Computed values

rev-vdW-DF2 predicts that the band of the antisymmetric deformation of CH3 bonded to N (the lower in wavenumber of 2 such; one mode per cell) at the reacting site before the step O-Hf(NEtMe)(OH)2* + H2O → O-Hf(OH)3* + HNEtMe (earlier: Hf(NEtMe)4 binds at O-H and loses NEtMe as HNEtMe, then H2O replaces the grafted group's NEtMe with OH, releasing HNEtMe (twice)) on hydroxylated (101) face of α-cristobalite SiO2 with 4.9 OH nm⁻² present as single silanols (slab model with a cell area of 1.6 nm²) (remark: such values missed their lab check in r2SCAN+rVV10) has an ω_harm of 1417 cm^-1. r²SCAN+rVV10 gives the band of the bend of CH bonded to two C and Ru (mixed with the C-C stretch of CH bonded to two C and Ru; the highest in wavenumber of 6 such; 2 modes per cell) at the reacting site after the step O-H* + RuCp2 → O-Ru(C5H5)* + CpH on HfO2(-111) (monoclinic, hydroxylated, terminal OH 2.3/nm², bridging OH 2.3/nm²) (slab model with a cell area of 1.3 nm²) (remark: such values missed their lab check in r2SCAN+rVV10; the product may have lower forms) a harmonic vibrational frequency (intensity-weighted average) of 1429 cm^-1.